With r²SCAN+D3(BJ)-ATM, we obtain for B substituting for Ge in Th2SiGeO8 (I-4m2) (1 in 4) a net spin moment of the cell of 1 μB and a largest spin moment on one atom of 0.172 μB.